First-principles data

r2SCAN+rVV10 predicts that cubic Hg₃BeTe₄ in P4̄3m (at a temperature of 300 K) has a third-order force as a percentage of the second-order force for classical thermal displacements of 24, a % of heat-carrying phonon scattering from 4ph processes of 34 and a wave-like tunneling share of κL in percent of 16.